Calculated properties

At the HSE06 hybrid DFT level, Y6TaNbO14 (C2) (remark: doubtful: it includes the strain energy of another functional's geometry) shows a ΔE_mix vs. C2221 Y3TaO7 and C2221 Y3NbO7 of -0.018 meV per atom.